Computed values

an isolated pair of neutral V atoms, lowest electronic state found, relative to the separate atoms
functional: scalar-relativistic CCSD(T)
remark: not checked against measurements
interatomic potential at 0.6 Å: 527.3 eV
interatomic potential at 0.7 Å: 281.2 eV
interatomic potential at 0.8 Å: 156.2 eV
interatomic potential at 0.9 Å: 89.01 eV
interatomic potential at 1 Å: 51.15 eV
interatomic potential at 1.1 Å: 28.41 eV

a-SiO2 terminated by OH at an areal density of 4.1 nm⁻², band of the bend of OH bonded to Si (mixed with the Si-O stretch of OH bonded to Si; umbrella of SiH3 bonded to O; the 2nd highest in wavenumber of 3 such; one mode per cell) at the reacting site after the step O-H* + SiH3(NiPr2) → O-SiH3* + HNiPr2, in-plane cell area of 1.5 nm²
functional: r2SCAN+rVV10
remark: not checked against measurements; one small patch, and a learned potential made the glass; the product may have lower forms
per-cell infrared absorption intensity for light polarized normal to the surface: 160 km/mol